Simulation summary

| crystal | symmetry | case | theory | remark | result |
|---|---|---|---|---|---|
| TaW | Cmmm | [001] axis strained uniaxially by -1.5% | PBEsol | - | density of states within about 0.2 eV of the Fermi level 0.731 states/eV per atom; mean Fermi velocity 6.499 10⁵ m/s; energy relative to the unstrained cell 2.707 meV/atom; uniaxial stress, positive in tension -3.584 GPa |
| Pb3Zr2TiO9 | Amm2 | - | PBE | doubtful | electron effective mass 1.92 electron masses |
| Ce2CdHgO6 | R32 | +2.4% biaxial strain in the (11-20) plane | PBEsol | - | volume 15.4 Å³ per atom |
| MnFeNi6 | P4/mmm | pressurized to 2.5 GPa | SevenNet-0 (machine-learned potential) | - | volume 11.0 Å³ per atom |
| TaMo3Se8 | - | sheet | r2SCAN+rVV10 | - | density of states within about 0.2 eV of the Fermi level 0.357 states/eV per atom |
| SrCd2As2 | P-3m1 | [1-100] axis strained uniaxially by +3% | PET-MAD-S 1.6 (machine-learned potential) | without LO-TO splitting | highest zone-center phonon 159 cm⁻¹ |
| BaLa3Sb3S | P-6m2 | - | PBE | - | volume 40.1 Å³ per atom |
| InAl2Sb3 | P3m1 | pressurized to 3 GPa | PBEsol+SOC | - | calculated smallest direct gap 0.676 eV |
| ordered Ge0.25Si0.75 | Pmn21 | (010) biaxial strain, ε∥ = +3%, ε⊥ = 0 | GW (G0W0 from PBE) | - | calculated smallest direct gap 0.939 eV |
| ordered InGa0.5Al0.5O3 | P-6m2 | - | PBE | - | electron effective mass 0.22 electron masses |
| K3LaBr6 | Fm-3m | - | PBEsol | doubtful | hole mass (harmonic mean over directions) 1.901 m_e |
| ordered W0.75Mo0.25Ge0.5Si1.5 | C2/m | under biaxial strain of -2% in the (100) plane | r2SCAN | - | longest distance from Si to its first shell of neighbours 2.667 Å; strain normal to the (100) plane 0.735 % |
| InBPAs | Ima2 | - | PET-OMat-S (machine-learned potential) | - | shear modulus (Hill average) 42.50 GPa; Young's modulus (Hill average) 108.8 GPa; highest zone-centre vibration of the computed cell 582.8 cm⁻¹; energy relative to the Pm order 0.034 meV/atom; Poisson's ratio (Hill average) 0.281; Vickers hardness (empirical estimate) 6.417 GPa |
| TlSbPBr | R3m | +1.6% biaxial strain in the (0001) plane, other dimensions held | PBEsol | - | mean distance to the nearest neighbour 2.895 Å; shortest distance from Tl to its first shell of neighbours 3.106 Å; longest distance from Tl to its first shell of neighbours 3.220 Å |
| ordered Cd0.2Hg0.8Te | I-4m2 | (100) biaxial strain, ε∥ = +1.5%, ε⊥ = 0 | PET-OMat-S+D3(BJ) (machine-learned potential) | - | energy relative to the unstrained cell 4.244 meV/atom; mean in-plane stress, positive in tension 1.202 GPa |
| ordered ZnS0.5Se0.5 | P3m1 | [0001] axis strained uniaxially by -0.75% | Stillinger-Weber (force field) | - | energy relative to the unstrained cell 0.419 meV/atom; uniaxial stress, positive in tension -0.932 GPa |